r2SCAN on HSE06 geometries predicts that Au on Zr's site in monoclinic ZrO2 (space group P21/c) (charge -2, spin 1/2, about C1 symmetry, nucleus: Zr with 7 O at 2.07 to 2.30 Å, 3.05 Å from the atom with the most spin) (remark: hardly checked against measurements for such a metal; the isotropic part lacks core polarization; in a test radical the isotropic part was over 25% off the all-electron value) has a ⁹¹Zr anisotropic hyperfine coupling constant b (A∥ = a + 2b) of -0.25 MHz.